ordered PbS0.375Se0.5Te0.125 (space group R3m) was studied in DFT-PBEsol, where its compression modulus equals 55 GPa.

Cs2CrF5 (space group P4/mmm) was studied in HISS, where its compression modulus equals 26 GPa.

Within DFT-PBEsol, CdHg2ZnTe2S2 (space group Amm2) is found to have a compression modulus of 51 GPa.

Within PET-OMat-S (machine-learned potential), AgCuZnSiTeSe3 (space group P1) is found to have a compression modulus of 52 GPa.

Within AFQMC, cubic zinc monoselenide is found to have a compression modulus of 66 GPa. Experimentally, ZnSe (F-43m) has a bulk modulus of 62 GPa (zincblende, ultrasonic).

Ru2Ga3 (space group I4/mmm) was studied in DFT-PBEsol, where its compression modulus equals 191 GPa.

ScLu2TaO7 (space group Cmcm) was studied in SevenNet-l3i5 (machine-learned potential), where its compression modulus equals 171 GPa.

SnGe4Se4Te (space group R3m) was studied in SevenNet-l3i5 (machine-learned potential), where its compression modulus equals 36 GPa.

Sr2AgAuAsPO8 (space group Amm2) was studied in DFT-HSE06, where its compression modulus equals 89 GPa.

Within PET-MAD-S 1.6 (machine-learned potential), BaRhAg2 (space group R3m) is found to have a compression modulus of 46 GPa.

Within SevenNet-0 (machine-learned potential), MgSc2ZrO6 (space group R3) is found to have a compression modulus of 157 GPa.

Within DFT-PBEsol, NaScIn2Cl6 (space group R3) is found to have a compression modulus of 18 GPa.

Hf3Ru2Ni (space group P4/mmm) was studied in SevenNet-l3i5 (machine-learned potential), where its compression modulus equals 182 GPa.

Ru3Ni3Ge2Si (space group P-62m) was studied in MACE-MPA-0 (machine-learned potential), where its compression modulus equals 204 GPa.

Within DFT-PBEsol, MoRu4Co (space group R3) is found to have a compression modulus of 321 GPa.

Within MACE-MPA-0 (machine-learned potential), Zr4In2BC (space group P-3m1) is found to have a compression modulus of 109 GPa.

Within DFT-PBEsol, Sr2YFeO6 (space group Fm-3m) (remark: not the ground state) is found to have a compression modulus of 154 GPa.

Within DFT-PBEsol, Ti3Cu2Pd (space group P4/mmm) is found to have a compression modulus of 152 GPa.

InGaP2O8 (space group C2) was studied in PBE0, where its compression modulus equals 14 GPa.

Within DFT-PBEsol, Hf2V3NbN6 (space group P-6m2) is found to have a compression modulus of 310 GPa.

Within DFT-PBEsol, AlVO4 (space group Cmcm) is found to have a compression modulus of 114 GPa.

YNi2Ga4 (space group I4/mmm) was studied in SevenNet-l3i5 (machine-learned potential), where its compression modulus equals 96 GPa.

Within PET-MAD-S 1.6 (machine-learned potential), SrCa2PbTe4 (space group P2/m) is found to have a compression modulus of 40 GPa.

MgPb3S2Se2 (space group Pmm2) was studied in PET-OMAD-S (machine-learned potential), where its compression modulus equals 54 GPa.